{"compound": "L12 Rh₃Ta", "method": "r²SCAN", "K_0 [GPa]": 286}
{"compound": "Li₄SrCTe", "space_group": "R3m, #160", "method": "PET-MAD-S 1.6 (machine-learned potential)", "K_0 [GPa]": 33}
{"compound": "SiGe", "space_group": "Cm, #8", "method": "GFN1-xTB (tight binding)", "K_0 [GPa]": 77}
{"compound": "CuZn3O4", "space_group": "Pm", "method": "MACE-MPA-0 (machine-learned potential)", "K_0 [GPa]": 125}